Simulation summary

Formula  Symmetry  Method  Reflectivity at 450 nm [%]  Reflectivity at 550 nm [%]  Reflectivity at 633 nm [%]  Reflectivity at 650 nm [%]
Ta₂Ni₅  Ibam  r²SCAN  58  60  60  60
VPdB  Cmcm  r²SCAN  57  62  63  63
Ca2AgGe  Fm-3m  r²SCAN  55  52  55  54
CuZn₆Al₂  C2/m  r²SCAN  78  77  74  74